Simulation summary

crystal, case, method, remark, "Eb relative to an isolated Cl atom (positive if bound), EF at the valence-band maximum of monolayer WS₂ [eV]", "E_bind (free Cl atom reference, >0 = bound), EF at midgap of single-layer WS₂ [eV]"
V_S–Cl pair near the amorphous HfO₂/1L WS₂ heterointerface, at a depth of 1.5 Å in single-layer WS₂ from interface 1, HISS, one site in one model; not checked against measurements, 4.39, 3.32